Simulation summary

Compound, System, Functional, Remark, W–N bond-stretching stiffness for each of the 2 N atoms closest to W [eV/Å²], k_stretch(W–N) for the 3rd–4th nearest N [eV/Å²]
c-boron nitride, "point defect W_B, neutral, 1 unpaired electron", r2SCAN meta-GGA, the force constants are rough, 29.8, 24.6